| Compound | Theory | Result |
|---|---|---|
| I4/mmm NbGa3 (101) deposited on P3121 germanium dioxide (10-11) | r2SCAN+rVV10 | shortest interatomic distance across the interface 1.90 angstrom |
| C2 Ni5Ge3 (100) deposited on Fm-3m magnesium germanide (110) | r2SCAN+rVV10 | shortest interatomic distance across the interface 2.31 angstrom; interface dipole 0.982 eV |
| P63/mmc zirconium (0001) deposited on Pm-3m strontium zirconate (100), fit 3 | r2SCAN+rVV10 | shortest interatomic distance across the interface 2.10 angstrom; interface dipole 1.93 eV |
| Fm-3m silver (111) deposited on C2/m indium germanate (010) | r2SCAN+rVV10 | shortest interatomic distance across the interface 2.30 angstrom; interface dipole -0.589 eV |
| Im-3m lithium (100) deposited on P3121 germanium dioxide (01-11), fit 2 | r2SCAN+rVV10 | shortest interatomic distance across the interface 1.83 angstrom |
| Fm-3m silver (111) deposited on I4/mmm Sr4As2O (001) | r2SCAN+rVV10 | shortest interatomic distance across the interface 2.70 angstrom; interface dipole 1.97 eV |
| Pm-3m AuZn(110) on Im-3 IrAs3(110) | r2SCAN+rVV10 | shortest interatomic distance across the interface 2.51 angstrom; interface dipole 0.457 eV |
| P4/mmm CoPt(100) on Cc Cu2SiSe3(010) | r2SCAN+rVV10 | shortest interatomic distance across the interface 2.40 angstrom; interface dipole -0.0862 eV |
| Pbcn CaNb2O6(010) on P3221 SiO2(10-10) | r2SCAN+rVV10 | shortest interatomic distance across the interface 1.65 angstrom |
| P21/c MoO2(010) on P4/nmm BaHfN2(001) | r2SCAN+rVV10 | shortest interatomic distance across the interface 2.65 angstrom; interface dipole 3.83 eV |
| P-6m2 tantalum nitride (10-10) deposited on I-43d bismuth orthosilicate (110) | r2SCAN+rVV10 | shortest interatomic distance across the interface 1.88 angstrom; interface dipole 1.36 eV |
| P63/mmc Pt2B (0001) deposited on R-3m magnesium cyanamide (11-20) | r2SCAN+rVV10 | shortest interatomic distance across the interface 2.19 angstrom; interface dipole 1.67 eV |
| Im-3m K(110) on R3m MoS2(0001) | r2SCAN+rVV10 | shortest interatomic distance across the interface 3.05 angstrom; interface dipole -2.30 eV |
| P63/mmc CrSb(10-11) on P63/mmc BN(0001), fit 2 | r2SCAN+rVV10 | shortest interatomic distance across the interface 2.33 angstrom; interface dipole 0.845 eV |
| Pm-3m TbMg(111) on C2/c CaGa4O7(100) | r2SCAN+rVV10 | shortest interatomic distance across the interface 2.04 angstrom; interface dipole -0.942 eV |
| I4/mmm VNi3 (101) deposited on P63mc zinc oxide (10-10) | r2SCAN+rVV10 | shortest interatomic distance across the interface 1.79 angstrom; interface dipole -0.415 eV |
| Fm-3m hafnium dodecaboride (110) deposited on R-3c tellurium trioxide (01-12) | r2SCAN+rVV10 | shortest interatomic distance across the interface 1.34 angstrom; interface dipole -2.60 eV |
| P4/nmm zirconium monosulfide (001) deposited on Fm-3m strontium oxide (100) | r2SCAN+rVV10 | shortest interatomic distance across the interface 2.86 angstrom; interface dipole 1.43 eV |
| Pm-3m Ba3SnO (111) deposited on P63/mmc boron nitride (0001) | r2SCAN+rVV10 | shortest interatomic distance across the interface 1.50 angstrom; interface dipole -0.817 eV |
| Fm-3m hafnium nitride (100) deposited on Pnma magnesium orthosilicate (100) | r2SCAN+rVV10 | shortest interatomic distance across the interface 2.20 angstrom; interface dipole 0.762 eV |
| C2/m CuAl (11-2) deposited on Pa-3 zinc diselenide (110) | r2SCAN+rVV10 | shortest interatomic distance across the interface 2.34 angstrom; interface dipole -0.236 eV |
| P-3m1 neodymium oxysulfide (0001) deposited on Fd-3m silicon (111), fit 2 | r2SCAN+rVV10 | shortest interatomic distance across the interface 1.69 angstrom |
| P63/mmc zinc (0001) deposited on Pnma germanium monosulfide (100) | r2SCAN+rVV10 | shortest interatomic distance across the interface 2.75 angstrom; interface dipole 0.135 eV |
| I4/mmm TaNi2 (001) deposited on P63/mmc molybdenum disulfide (0001) | r2SCAN+rVV10 | shortest interatomic distance across the interface 2.16 angstrom; interface dipole 0.290 eV |